DFT results

r2SCAN predicts that spinel MgRh2O4 (temperature: 300, grain: 20) has a largest eigenvalue of κ_lat (r2SCAN, phonon BTE, T = 300 K) of 55.93 W/m·K, an average lattice thermal conductivity κL at 300 K without isotope scattering (Boltzmann transport equation, r2SCAN) of 56.22 W/m·K, a fractional four-phonon contribution to the inverse lifetime of heat-carrying phonons at 300 K from Boltzmann transport theory at the r2SCAN level of 3 % and a phonon mean free path at 50% cumulative lattice thermal conductivity at 300 K (BTE, r2SCAN) of 205.7 nm.